- monoclinic ZrO2 (space group P21/c), C on O's site next to Ca on Zr's site: PBE0 (remark: the host may rearrange around C_O–Ca_Zr(+2); the host may rearrange around C_O(+4)) Eb (positive if bound) for C(O)•••• + Ca(Zr)′′ → (C(O)-Ca(Zr))•• 2.39 eV
- polar orthorhombic hafnium(IV) oxide (space group Pca21), pair made of a Si-for-Hf substitution and a Si-for-Hf substitution: HSE06 (remark: the host may rearrange around Si_Hf–Si_Hf(+2)) Eb (positive if bound) for Si(Hf)• + Si(Hf)• → (Si(Hf)-Si(Hf))•• 0.74 eV